First-principles data

r2SCAN+rVV10 run on tetragonal Sn(101)/rhombohedral PdCoO2(0001) junction, coincidence cell 4 finished: interface separation energy = 3.74 J/m², smallest cross-interface atomic separation = 2.59 Å, Φ(film) − Φ(substrate) = -0.0815 eV
r2SCAN+rVV10 with HSE06 band edges run on trigonal ZrS2(0001) covered by hexagonal NiSb(10-10) (remark: this method failed a lab check: a barrier's change between two metals on one substrate) finished: n-type barrier height = 0.255 eV, p-type barrier height = 1.42 eV
r2SCAN+rVV10 run on R-3c TeO3(01-12) on P3221 SiO2(10-10) finished: smallest cross-interface atomic separation = 1.63 Å
r2SCAN+rVV10 with HSE06 band edges run on Pd(001)/TiO2-terminated SrTiO3(001) finished: n-type barrier height = 0.811 eV
r2SCAN+rVV10 run on rhombohedral KLaTe2(0001)/trigonal SiO2(10-10) junction finished: smallest cross-interface atomic separation = 2.60 Å
r2SCAN+rVV10 run on Fm-3m Pt(100) on P63/mmc CuAlO2(10-10) (remark: this method failed a lab check: work of separation) finished: interface separation energy = 1.27 J/m²
DFT-r2SCAN run on TiNb2C2 (space group C2/c, monoclinic), (10-1) facet finished: surface energy γ = 2.01 J/m²
DFT-r2SCAN run on Cu alloyed with Co (T = 650 K) finished: free energy of grain boundary segregation = -0.075 eV, solute segregation energy at the strongest trapping site = -0.074 eV, solute-induced volume change ΔV per solute atom = 0.419 Å3
HSE06 + spin-orbit coupling run on MgSe0.8125S0.1875/InP0.375As0.625, (110) orientation, at the in-plane lattice constant of InP0.375As0.625 (remark: this method failed a lab check: barrier for electrons) finished: conduction-band edge of the second layer above that of the first layer = -1.03 eV
r2SCAN+rVV10 run on tetragonal ZnGeP2(110)/tetragonal AgAlS2(110) junction finished: interface separation energy = 0.862 J/m², smallest cross-interface atomic separation = 2.16 Å, potential step due to the interface dipole = -0.187 eV
r2SCAN+rVV10 run on tetragonal MoSi2(001)/orthorhombic YCuS2(100) junction (remark: this method failed a lab check: work of separation) finished: interface separation energy = 0.926 J/m²
r2SCAN+rVV10 with HSE06 band edges run on film of orthorhombic InSbS3(001) on tetragonal BaTiO3(210) finished: valence-band edge of the film above that of the substrate = 1.43 eV, conduction-band edge of the film above that of the substrate = 0.300 eV
r2SCAN+rVV10 run on hexagonal Zr(10-11)/hexagonal Hf2S(10-10) junction finished: interface separation energy = 3.06 J/m², smallest cross-interface atomic separation = 2.61 Å, Φ(film) − Φ(substrate) = -0.543 eV
r2SCAN+rVV10 with HSE06 band edges run on ScOBr/CdI2 van der Waals heterostructure finished: conduction-band edge of the top layer above that of the bottom layer = 0.260 eV
r2SCAN+rVV10 run on cubic Ag(111)/cubic La2Hf2O7(110) junction (remark: this method failed a lab check: work of separation) finished: interface separation energy = 0.560 J/m²
r2SCAN+rVV10 with HSE06 band edges run on cubic ZnSe(110) covered by rhombohedral Ti2O3(01-12) (remark: this method failed a lab check: a barrier's change between two metals on one substrate) finished: n-type barrier height = 0.0300 eV, p-type barrier height = 2.31 eV
r2SCAN+rVV10 with HSE06 band edges run on ZrN(100) contact to 1L MoSi2N4 (remark: this method failed a lab check: a barrier's change between two contacts, against spectra) finished: n-type barrier height = -0.101 eV, p-type barrier height = 2.48 eV
DFT-r2SCAN run on Hf3Rh2C2 (space group I4/mmm, tetragonal), (112) facet finished: surface energy γ = 2.29 J/m²
DFT-r2SCAN run on Ir3Si on Al2O3 (remark: a learned potential made the glass; this method failed a lab check: effective work function on HfO₂) finished: effective work function (EWF) = 4.85 eV
r2SCAN+rVV10 with HSE06 band edges run on LaOBr/BiI3 van der Waals heterostructure (remark: this method failed a lab check: barrier for holes) finished: valence-band edge of the bottom layer above that of the top layer = 1.10 eV
r2SCAN+rVV10 run on orthorhombic BaPd(010)/rhombohedral LaCuO3(11-20) junction finished: interface separation energy = 2.36 J/m², smallest cross-interface atomic separation = 2.05 Å, Φ(film) − Φ(substrate) = -3.85 eV
r2SCAN+rVV10 run on rhombohedral Pt2Te3(0001)/cubic CoAl(111) junction finished: interface separation energy = 2.49 J/m², smallest cross-interface atomic separation = 2.59 Å, Φ(film) − Φ(substrate) = 0.164 eV
r2SCAN+rVV10 with HSE06 band edges run on Cm AlGa3N4(010) [wurtzite (11-20)] on R-3m Sb2Te3(0001) finished: valence-band edge of the film above that of the substrate = -1.24 eV, conduction-band edge of the film above that of the substrate = 2.29 eV
r2SCAN+rVV10 with HSE06 band edges run on film of hexagonal CdS(10-10) on tetragonal BaWO4(101) finished: valence-band edge of the film above that of the substrate = 1.62 eV, conduction-band edge of the film above that of the substrate = -2.41 eV